DFT results

We ran LAK ΔSCF on r2SCAN geometries on a Ga atom (with a share of the trapped electrons; neighbours O at 1.90, 1.91 and 2.06 Å; nearest metal Zn at 2.42 Å; 3.3 Å from the defect) at interstitial H (charge -1; as a hydroxyl; nearest metals Ga at 2.5 Å, Ga at 2.7 Å, In at 2.7 Å, Ga at 3.3 Å and Zn at 3.3 Å) in amorphous InGaZnO4 of low density (5.24 g/cm³) (remark: not checked against measurements; a learned potential made the glass; metals trap two of the electrons, and in HSE06 such forms are almost never as stable as charge +1; includes a lasting rearrangement of the glass; without the cell's charged background, about 0.2 eV higher per unit of positive charge) and found that its Ga 2p binding energy relative to the average for gallium in the defect-free film is -0.32 eV.
When a Ga atom (with a share of the trapped electrons; neighbours O at 1.86, 1.88 and 1.92 Å; nearest metal Ga at 2.41 Å; 4.73 Å from the defect) at interstitial H (charge -1; as a hydroxyl; nearest metals Ga at 2.4 Å, Ga at 2.5 Å, Ga at 2.5 Å, Ga at 2.6 Å and Ga at 2.9 Å) in amorphous Ga2O3 is calculated with r2SCAN ΔSCF (remark: not checked against measurements; a learned potential made the glass; metals trap two of the electrons, and in HSE06 such forms are almost never as stable as charge +1; without the cell's charged background, about 0.2 eV higher per unit of positive charge), the Ga 2p binding energy relative to the average for gallium in the defect-free film is -0.28 eV.